DFT results

| formula | system | theory | remark | result |
|---|---|---|---|---|
| pristine TiN(100) | reaction [C2H5S]* + Mo(CO)6 → [C2H5S]Mo(CO)5* + CO at a full inhibitor layer of ethanethiol (bound by EtSH → C2H5S* + ½ H2; 5.0 per nm²), less one molecule per cell,, in-plane cell area 1.78 nm² | rev-vdW-DF2//r2SCAN+rVV10 | not checked against measurements | transition-state energy referenced to the reactants at infinite separation 0.53 eV; ΔE‡ (from the adsorbed state) 0.93 eV |
| pristine W(110) | reaction Mo(NtBu)2(NMe2)2 → Mo(NtBu)2(NMe2)* + NMe2* (Mo(NtBu)2(NMe2)2 = bis(tert-butylimido)bis(dimethylamido)molybdenum) at a full inhibitor layer of butanethiol (bound by BuSH → C4H9S* + ½ H2; 6.1 per nm²), surface cell area 1.48 nm², p = 10 Pa | transition-state theory on rev-vdW-DF2//r2SCAN+rVV10 | not checked against measurements; a surface atom is drawn up, over an unknown barrier; from a constrained structure, not a true saddle; the final products' energy is unknown; with estimated vibrations | log10 of the net rate per site in s⁻¹ at 150 °C, ignoring competing reactions -112.4; log10 of the net rate per site in s⁻¹ at 250 °C, ignoring competing reactions -92.2; log10 of the net rate per site in s⁻¹ at 350 °C, ignoring competing reactions -78.4 |
| amorphous HfO2 with 6.7 OH/nm² | reaction O-H* + HfCp(OMe)3 → O-Hf(OMe)3* + CpH (HfCp(OMe)3 = (cyclopentadienyl)trimethoxohafnium) at a full inhibitor layer of aniline (bound by aniline + OH* → C6H6N* + H2O; 4.2 per nm²), surface cell area 1.19 nm², p = 10 Pa | transition-state theory on ωB97M-V//r2SCAN+rVV10 | not checked against measurements; from a constrained structure, not a true saddle; one patch of a glass that a learned potential made; with estimated vibrations | base-10 logarithm of the unimolecular rate constant from the adsorbed state in s⁻¹ at 250 °C -28.8 |
| pristine Cu(100) | reaction Ru(tmm)(CO)3 → Ru(tmm)(CO)2* + CO* (Ru(tmm)(CO)3 = tricarbonyl(trimethylenemethane)ruthenium) at a full inhibitor layer of butanethiol (bound by BuSH → C4H9S* + ½ H2; 5.9 per nm²), less one molecule per cell,, in-plane cell area 1.01 nm² | optB88-vdW//r2SCAN+rVV10 | not checked against measurements; the reference layer relaxed to a lower form | transition-state energy referenced to the reactants at infinite separation 1.18 eV; ΔE‡ (from the adsorbed state) 1.72 eV; change in transition-state energy on inhibition, inhibited minus uninhibited, most favourable site on each surface 1.65 eV |
| bare Mo(110) | (tert-butylimido)tris(dimethylamido)tantalum adsorbed on a full inhibitor layer of aniline (bound by aniline → C6H6N* + ½ H2; 2.6 per nm²), 1.54 nm² cell | transition-state theory on optB88-vdW//r2SCAN+rVV10 | not checked against measurements; with estimated vibrations | Arrhenius activation energy of molecular desorption at 250 °C 1.01 eV; lg(k_des/s⁻¹), molecular desorption, T = 150 °C 7.8; lg(k_des/s⁻¹), molecular desorption, T = 250 °C 10.1; lg(k_des/s⁻¹), molecular desorption, T = 350 °C 11.6 |
| bare Ru(0001) | tricarbonyl(trimethylenemethane)ruthenium adsorbed on a full inhibitor layer of butyltrihydroxysilane (bound by Si(nBu)(OH)3 → SiC4H11O3* + ½ H2; 5.1 per nm²), 1.57 nm² cell, gas at 10 Pa | transition-state theory on r2SCAN+rVV10 | not checked against measurements; with estimated vibrations | log10 of the equilibrium site occupancy (fraction of sites) by the intact molecule at 250 °C, neglecting reactions -10.5 |
| amorphous SiO2 with 4.1 OH/nm² | reaction O-H* + Ru(EtCp)2 → O-Ru(EtCp)* + EtCpH (Ru(EtCp)2 = bis(ethylcyclopentadienyl)ruthenium) at a full inhibitor layer of (dimethylamino)dimethyl(octyl)silane (bound by SiMe2(nOct)(NMe2) + H* → SiC10H23* + C2H7N; 2.8 per nm²), in-plane cell area 1.45 nm² | optB88-vdW//r2SCAN+rVV10 | not checked against measurements; from a constrained structure, not a true saddle; one patch of a glass that a learned potential made; the slab has a lower form | transition-state energy referenced to the reactants at infinite separation 6.41 eV; ΔE‡ (from the adsorbed state) 7.85 eV |
| amorphous Al2O3 with 7.2 OH/nm² | reaction O-H* + MoO2(acac)2 → O-MoO2(acac)* + Hacac (MoO2(acac)2 = bis(acetylacetonato)dioxomolybdenum) at a full inhibitor layer of acetic acid (bound by AcOH + OH* → C2H3O2* + H2O; 5.4 per nm²), less one molecule per cell,, in-plane cell area 1.11 nm² | ωB97M-V//r2SCAN+rVV10 | not checked against measurements; one patch of a glass that a learned potential made; the inhibitors move aside, over an unknown barrier; the reference layer relaxed to a lower form; the slab has a lower form | transition-state energy referenced to the reactants at infinite separation 1.09 eV; ΔE‡ (from the adsorbed state) 2.46 eV; reaction energy with the products still adsorbed, referenced to the separated reactants 0.78 eV; net reaction energy with reactants and products at infinite separation -0.21 eV |
| amorphous Si3N4 slab terminated by F (4.3 per nm²) and NH (4.3 per nm²) | reaction F* + Hf(MeCp)2Me(OMe) → OMe* + Hf(MeCp)2MeF (Hf(MeCp)2Me(OMe) = methoxo(methyl)bis(methylcyclopentadienyl)hafnium), in-plane cell area 1.16 nm² | r2SCAN+rVV10 | one patch of a glass that a learned potential made; the slab has a lower form | q_Bader of the reacting Si atom at the transition state 3.19 e; q_Bader of the reacting F atom at the transition state -0.77 e; q_Bader of the reacting Hf atom at the transition state 2.30 e; q_Bader of the reacting O atom at the transition state -1.40 e |
| disordered RuO2 layer on Ru(0001), with 3.8 OH per nm² (a model of ruthenium's native oxide) | reaction [C5H7O2]* + Ru(EtCp)2 → EtCp* + [C5H7O2]Ru(EtCp)* (Ru(EtCp)2 = bis(ethylcyclopentadienyl)ruthenium) at a full inhibitor layer of acetylacetone (enol) (bound by Hacac + OH* → C5H7O2* + H2O; 2.5 per nm²), less one molecule per cell,, 1.57 nm² cell | r2SCAN+rVV10 | not checked against measurements; from a constrained structure, not a true saddle; its electronic state is in doubt; one patch of a glass that a learned potential made | transition-state energy referenced to the reactants at infinite separation 2.70 eV; ΔE‡ (from the adsorbed state) 3.99 eV |